DFT results

Crystal & System & Theory & Remark & IE from the bulk valence band edge (two-face mean) [eV] \\
\hline
m-ZrO$_2$ (100) slab in vacuum (P21/c, 6 cation layers) & with 2 H2O taken up on each face per 28 Å² cell & one-shot HSE06 on r2SCAN+rVV10 orbitals and geometries & this method missed its lab check; sensitive to the arrangement of H; the k-mesh can miss a band edge & 7.52 \\